gas-phase reaction Mg(NHMe)2 → MgH(NHMe) + HN=CH2; PBE0-D3(BJ) (remark: not checked against measurements); ΔrH(298 K): 157.2 kJ mol⁻¹; reaction entropy change at 298 K, 1 bar: 150 J/(mol K)
4H-carborundum (P6₃mc), O-H pair (Oᵢ–Hᵢ), 4H polytype, charge 0, spin 1/2, about C1 symmetry, nucleus: O with 1 C at 1.41 Å and 2 Si at 1.73 to 1.87 Å, part of the defect, 1.87 Å from the atom with the most spin; HSE (remark: this charge is never the stable one); ¹⁷O A-tensor eigenvalue of smallest magnitude: -62.1 MHz; oxygen-17 hyperfine interaction tensor eigenvalue with the middle absolute value: -62.3 MHz; principal component of A(¹⁷O) with the largest absolute value: -63.3 MHz; core spin-polarisation contribution to A_iso(¹⁷O): -1.23 MHz
[In(C₃H₄N₂)₂(H₂O)₄]³⁺ complex in water, octahedral, singlet, ligand bound by 2 ring N, protonated at ring N ×2; ligand, in any protonation state: imidazole; B3LYP-D4/C-PCM with 12 explicit outer waters; mean In–N_ring bond distance: 2.196 Å; mean indium–oxygen distance for inner-sphere water ligands: 2.228 Å; hydrogen-bond number NHB (donor: solute, acceptor: outer waters): 9; no. of H-bonds accepted from outer H₂O: 0.00
non-crystalline In–Ga–Zn oxide with [In]:[Ga]:[Zn] = 3:2:1, O atom (bonded to 2 In, 1 Ga and 1 Zn; 2.43 Å from the defect) at an O vacancy holding one H (charge -1; as H on metal; the missing O was bonded to 2 In and 2 Ga; nearest metals In at 2.0 Å, In at 2.3 Å, Ga at 2.3 Å, Ga at 2.3 Å and In at 2.9 Å); r²SCAN (remark: such values missed their lab check; a learned potential made the glass; it may ionize in a larger cell; metals trap two of the electrons, and in HSE06 such forms are almost never as stable as charge +1); nuclear quadrupole coupling constant C_Q of ¹⁷O: -3.07 MHz; quadrupolar asymmetry parameter ηQ: 0.42
w-Al₀.₈₃Sc₀.₁₇N:Y with Y at 4.17% of cation sites, unstressed, disorder represented by a single Al₃₈Sc₈Y₂N₄₈ quasirandom cell; r²SCAN+rVV10; density: 3.447 g cm⁻³; effective polar-mode frequency perpendicular to the c-axis: 624 cm⁻¹; effective polar phonon frequency for E ∥ c: 536 cm⁻¹
vacuum-separated ZrO₂ (111) slab containing 5 cation planes and constructed from the non-centrosymmetric orthorhombic structure (space group Pca2_1), 4 adsorbed H₂O per face in a 46 Å² cell, negative face given 1 H⁺ taken from the positive face, polar direction c; r²SCAN+rVV10 (remark: not checked against measurements; some molecules are loosely bound and turn easily; sensitive to the arrangement of H; the k-mesh can miss a band edge); ionization potential of the positively poled surface: 6.32 eV; ionisation energy I of the surface with negative bound charge: 5.48 eV; Eea (positively polarised face): 1.85 eV; electron affinity (EA) on the face with negative polarisation charge: 1.01 eV; calculated VBM–CBM gap (counting any surface states): 4.47 eV
aqueous cleavage of the Si-Ge bond of Si(OSiH3)(GeH3)2-GeH3 (a cluster model of SiGe under its native oxide) by HF, extra explicit waters: 3, etchant: 1 M, mechanism: associative; ωB97M-V/SMD//B3LYP-D4 (remark: this method missed its lab check; ωB97M-V's barriers for Ge and SiGe are far above those from measured etch rates); largest free energy barrier at 25 °C measured from the reactants or any preceding minimum: 75.6 kJ mol⁻¹; log₁₀(k_TST/s⁻¹) per bond (25 °C, [etchant] = 1 M): -0.5; log k2 (Eyring, per bond, k2 in M⁻¹ s⁻¹, 25 °C, infinite dilution): -0.5
aqueous cleavage of the Si-O bond of Si(OH)2-O in the ring Si(OH)2O(SiH2O)2 (a cluster model of strained SiO2) by acid hydrolysis with H3O⁺, extra explicit waters: 3, etchant: 1 M, mechanism: associative; ωB97M-V/C-PCM//B3LYP-D4 (remark: this method missed its lab check; probably too high, as the hydronium must stay beside the bond); reactant-complex free energy at 25 °C, referenced to the free reactants: 35.2 kJ mol⁻¹; G_rel of the 1st intermediate (adduct, T = 25 °C, referenced to separated reactants): 78.2 kJ mol⁻¹; ΔG(IM2) relative to isolated reactants (adduct, T = 25 °C): 92.1 kJ mol⁻¹; ΔGPC relative to isolated reactants (T = 25 °C): 39.4 kJ mol⁻¹
zinc-blende gallium monoarsenide, Ga-site C (C(Ga)), charge state +1, free-carrier scattering neglected, defect concentration 1 × 10²⁰ cm⁻³, T = 300 K, RTA; PBEsol (partly with r²SCAN force constants) + T-matrix and Boltzmann transport (remark: the same calculation in r2SCAN missed its lab check on dopants that give free carriers; the defect's scattering is probably a little low); phonon frequency f_50 at 50% of the accumulated κph: 1.4 THz; phonon MFP at 50% thermal conductivity accumulation: 280 nm
CH3CH2CH2CH3 adsorbed on Al-terminated θ-CuAl2(001); RPBE//rev-vdW-DF2 (remark: the same calculation in rev-vdW-DF2 missed its lab check); adsorption energy, with more negative values meaning stronger binding: 0.16 eV; ΔE_form (ref. CH₄(g) and H₂(g)): 2.54 eV
acid dissociation [Hf(OH)₅(H₂O)]⁻ ⇌ [Hf(OH)₆]²⁻ + H⁺ in aqueous solution; r²SCAN-D4/SMD//B3LYP-D4 with no outer waters and a literature proton hydration energy (remark: the same calculation in ωB97M-V/SMD missed its lab check; the method's mean absolute error on like measurements is 4.0 log units); negative base-10 logarithm of the acid dissociation constant at 25 °C: 14.2
Ni(CH₂CHCH₂)₂* + H* → Ni(CH₂CHCH₂)* + CH₃CHCH₂* on Ni(111); RPBE//rev-vdW-DF2 (remark: this method puts whole depositions too far uphill); ΔrE for separately adsorbed species: -0.59 eV
gas-phase dissociative ionization e⁻ + InEtCl2 → InEtCl + Cl⁺ + 2 e⁻; PBE0-D3(BJ)//ωB97X-D3(BJ) (remark: not checked against measurements); reaction threshold energy from thermochemistry at 0 K: 16.80 eV
bare W(110), reaction WCl5 → WCl4* + Cl* at a full inhibitor layer of acetic acid (bound by AcOH → C2H3O2* + ½ H2; 7.4 per nm²), less one molecule per cell,, 1.48 nm² cell, gas at 10 Pa; transition-state theory on rev-vdW-DF2//r²SCAN+rVV10 (remark: not checked against measurements; each molecule is taken to wait as the bound ion; the adsorbed precursor is ionized, so this holds only at about one per cell; the inhibitors move aside, over an unknown barrier; with estimated vibrations); log10 of the surface reaction rate constant relative to the adsorbed state, k in s⁻¹, T = 400 °C: -3.2
hydrogen-passivated Si(100)-2×1 surface with a single H on every dimer atom, surface Si atom (bonded to H and 2 Si, and to O of the adsorbate; 0.1 Å above the adsorbate-free surface's top heavy atom) beside reacted SO2 (inserted into a surface Si-Si bond), adsorbed at a surface density of 0.85 × 10¹⁴ per cm²; r²SCAN+rVV10 (remark: other products may be lower); internuclear distance of the silicon-hydrogen bond: 1.49 Å; shortest Si–Si bond length: 2.33 Å; longest Si–Si bond length: 2.36 Å; distance from surface Si to the bonded O atom of the adsorbate: 1.67 Å
zinc-blende indium monophosphide (F4̄3m), H-vacancy pair (Hᵢ–Vac(P)), most favourable atomic arrangement for each defect charge; HSE; transition level ε(2+/0) measured from the VBM: 0.76 eV; pressure coefficient of ε(+2/0) − EV: -88 meV/GPa; d(EC − ET)/dp, +2/0 level: 176 meV/GPa